{"formula": "GaAs/Ge(001) heterojunction with B replacing an interfacial Ge atom", "case": "at a coverage of 0.78 × 10¹⁴ atoms cm⁻²", "xc": "r²SCAN", "segregation energy (from the interior of Ge) [eV]": -0.08}
{"formula": "hexagonal CaIn2P2(0001)/cubic BAs(111)B heterojunction", "xc": "r2SCAN+rVV10 with HSE06 band edges", "valence offset (film less substrate) [eV]": 0.37, "conduction offset (film less substrate) [eV]": -0.24}
{"formula": "HfSiO4 with a MoPb metal gate", "xc": "r2SCAN with HSE06 band edges", "remark": "a learned potential made the glass; doubtful", "hole barrier [eV]": 4.548}
{"formula": "MgRh on 6H-SiC(0001)", "xc": "r²SCAN", "interface energy [J/m²]": 1.16}
{"formula": "In0.1875Al0.8125P0.125Sb0.875/InAs on a (001) InAs substrate", "xc": "HSE06 + spin-orbit coupling", "electron barrier from the first layer into the second [eV]": -1.326, "hole barrier from the first layer into the second [eV]": 0.267, "calculated first layer's gap [eV]": 1.359, "calculated second layer's gap [eV]": 0.300}
{"formula": "Mo2N/AlGaN2(10-10) interface", "xc": "r2SCAN with HSE06 band edges", "remark": "this method failed its lab check", "electron barrier [eV]": 2.02, "hole barrier [eV]": 2.16}
{"formula": "cubic HfB12(111) on trigonal CaMg2N2(0001)", "xc": "r2SCAN+rVV10", "remark": "this method failed a lab check: work of separation", "work of separation [J/m²]": 2.28}
{"formula": "VIr/Si(001) interface", "xc": "r2SCAN with HSE06 band edges", "remark": "this method failed its lab check", "electron barrier [eV]": 0.57, "hole barrier [eV]": 0.55}
{"formula": "4H-SiC/In2O3 interface", "xc": "r²SCAN", "remark": "a learned potential made the glass", "insulator density [g/cm³]": 6.756, "insulator's optical permittivity": 4.664}
{"formula": "orthorhombic InGaN2(100) [wurtzite (11-20)] on tetragonal Zn3P2(001)", "xc": "r2SCAN+rVV10", "work of separation [J/m²]": 1.37, "shortest distance across [Å]": 1.73, "interface dipole [eV]": -0.06}
{"formula": "cubic LaSn3(110) contact to cubic InP(110)", "xc": "r2SCAN+rVV10 with HSE06 band edges", "remark": "this method failed a lab check: a barrier's change between two metals on one substrate", "electron barrier [eV]": 0.46, "hole barrier [eV]": 0.92}
{"formula": "a-SiO2/largely crystalline HfO2 with a mixed BiO_x–CaO_x layer (50% Bi, 50% Ca)", "xc": "r²SCAN", "remark": "a learned potential made the glass", "threshold shift [V]": -0.897, "added thickness [Å]": 2.555, "energy per cation from its crystalline oxide [eV]": -0.522}
{"formula": "P-4m2 InGaP2(112) [zincblende (110)] on I-42d CdSiAs2(110), fit 3", "xc": "r2SCAN+rVV10", "work of separation [J/m²]": 1.62, "shortest distance across [Å]": 2.29, "interface dipole [eV]": 0.05}
{"formula": "a-SiO2/mostly crystalline HfO2 interface with a 50/50 Ba/Y mixed-oxide layer at 3.6×10¹⁴ cations per cm²", "xc": "r²SCAN", "remark": "a learned potential made the glass; this method failed its lab check", "threshold shift [V]": -0.535, "added thickness [Å]": 1.430, "energy per cation from its crystalline oxide [eV]": -1.122}
{"formula": "K/BeTe(001) interface", "xc": "r2SCAN with HSE06 band edges", "remark": "this method failed a lab check: a barrier's change between two contacts on one III–V crystal; this method failed a lab check: a barrier's change between two nitrides or other such compounds on Si or Ge", "electron barrier [eV]": 2.15, "hole barrier [eV]": 0.25}
{"formula": "trigonal CaMg2As2(0001)/hexagonal BaTiSi3O9(0001) heterojunction", "xc": "r2SCAN+rVV10 with HSE06 band edges", "valence offset (film less substrate) [eV]": 2.92, "conduction offset (film less substrate) [eV]": -0.30}
{"formula": "orthorhombic AgCuS(010)/orthorhombic InGaN2(100) [wurtzite (11-20)] heterojunction", "xc": "r2SCAN+rVV10 with HSE06 band edges", "valence offset (film less substrate) [eV]": 0.89, "conduction offset (film less substrate) [eV]": 0.42}
{"formula": "TiSi2(010) (Cmcm) on orthorhombic MgTi2O5(110)", "xc": "r2SCAN+rVV10", "remark": "this method failed a lab check: work of separation", "work of separation [J/m²]": 1.66}
{"formula": "cubic TiC(100) on cubic In2O3(100)", "xc": "r2SCAN+rVV10", "shortest distance across [Å]": 1.36}
{"formula": "GaN/Al0.6Mg0.4O0.95N0.24 interface", "xc": "dielectric-dependent PBE0", "remark": "a learned potential made the glass", "calculated insulator gap [eV]": 5.284}
{"formula": "Y in place of Ni at the interface of NiSi(100) on Si(111)", "case": "1.3×10¹⁴ per cm²", "xc": "r²SCAN", "remark": "another sort of site lies lower; a lone dopant may differ; an idealized interface; this method failed its lab check", "shift of the electron barrier (doped less clean) [eV]": -0.03}
{"formula": "I-42d CuAlTe2(001) on P-4m2 InGaAs2(001) [zincblende (100)], fit 4", "xc": "r2SCAN+rVV10", "remark": "not checked against measurements", "valence offset (film less substrate) [eV]": 0.46, "conduction offset (film less substrate) [eV]": 1.78}
{"formula": "Ga_Ge substitutional impurity at the TiGe2(010)∥Ge(001) interface", "case": "at a coverage of 1.24 × 10¹⁴ atoms cm⁻²", "xc": "HSE06", "remark": "the contact is strongly strained; an idealized interface; the same calculation in r2SCAN failed its lab check", "energy relative to the main interface site (in place of Ge, in the interior of Ge) [eV]": 0.57, "energy relative to the main interface site (in place of Ge, in the third atomic layer of Ge) [eV]": 0.23, "energy relative to the main interface site (in place of Ge, in the second atomic layer of Ge) [eV]": 0.00, "energy relative to the main interface site (in place of Ge, in the second atomic layer of TiGe2) [eV]": 0.01, "energy relative to the main interface site (in place of Ge, in the interior of TiGe2) [eV]": 0.15}
{"formula": "Zr2Rh/Ge(110) interface", "xc": "r2SCAN with HSE06 band edges", "remark": "this method failed its lab check", "electron barrier [eV]": 0.56, "hole barrier [eV]": 0.09}